Simulation summary

According to r2SCAN, Ge1 O4 Sr2 [P2_1/m] has a shear modulus G of 20.9 GPa, a Young modulus of 56.3 GPa, a Poisson coefficient of 0.35, a density ρ of 4.70 g/cm3, a bulk modulus (K) of 57.5 GPa and a universal anisotropy index A^U of 6.7.
At the r2SCAN level, barium copper germanide (BaCu2Ge2) [I4/mmm] shows a CIE L* of 75, a CIE a* of -1, a b* of 0.00 and a C* of 1.
According to r²SCAN+rVV10 shifted to the HSE06 gap, As2 Rb2 S6 Zr1 [P-3] has a refractive index in the long-wavelength limit of 2.46, a high-frequency relative permittivity of 6.03, a refractive index at a wavelength of 589 nm of 2.79, a Δn (long-wavelength limit) of 0.375, a birefringence (λ = 589 nm) of 0.642 and an energy at which direct absorption first reaches 1 per micrometre of 2.54 eV.
According to r2SCAN, YZr9O20 [P1] has a 4d orbital population per Y atom (occupied states) of 1.2, a barycentre of the filled part of the Y 4d band referenced to the valence band edge Ev of -2.72 eV, a 4d orbital population per Zr atom (occupied states) of 1.7, a barycentre of the filled part of the Zr 4d band referenced to the valence band edge Ev of -3.15 eV, a 2p orbital population per O atom (occupied states) of 4.9 and a barycentre of the filled part of the O 2p band referenced to the valence band edge Ev of -2.15 eV.
According to r2SCAN, NdPt2B [P6222] has a spectral width of the hyperbolic regime of 0.00 eV and a ⟨ε2^inter⟩ (800–2500 nm) of 34.
At the r²SCAN+rVV10 shifted to the HSE06 gap level, C4H9B5La2O15 [Cc] shows a refractive index at 589 nm for light polarized at 32° to a of 1.64, a nb(589 nm) of 1.65 and a refractive index at 589 nm at 33° to the c axis of 1.65.
At the r2SCAN level, Dy2Ni2In [Cmmm] shows a Fermi-level density of states of 0.53 per eV per atom.
According to r2SCAN, Sr2RhAg [P21/m] has an average Bader charge of Sr of 1.27 e, an average Bader charge of Rh of -1.56 e and an average Bader charge of Ag of -0.97 e.
At the HSE06 level, Rb2 S2 Se1 [Cmc2_1] shows a computed electronic band gap of 2.06 eV.
According to r2SCAN, tantalum tungsten silicide (TaW4Si10) [I4/mmm] has a compression modulus of 226 GPa.
According to r2SCAN, Nb1 O12 P2 S1 Sc1 [Cc] has a formation energy per atom of -2.53 eV atom⁻¹.
According to r²SCAN+rVV10, As2 Br6 Cl3 Cs3 [P-3m1] has a me* of 0.39 m₀.
At the r2SCAN level, thulium copper germanide (Tm3Cu4Ge4) [Immm] shows a compression modulus of 113 GPa.
At the HSE06 level, 12R-Cs2NaAlF6 shows a computed electronic band gap of 9.20 eV.
According to r²SCAN shifted to the HSE06 gap, terbium thulium magnesium sulfide (TbTmMgS4) [Imma] (remark: 4f levels left out) has a computed offset of the absorption onset above the band gap of 0.73 eV, an energy at which direct absorption first reaches 10 per micrometre of 3.86 eV, an absorption coefficient at 589 nm from direct transitions of 0.00 per μm and an ideal PCE at 0.5 μm absorber thickness (direct transitions only) of 1.5 %.
According to r2SCAN, tungsten boride (W3B) [Cmcm] has a real part of the dielectric function at 633 nm of 4.7 and an imaginary part of the dielectric function at 633 nm of 28.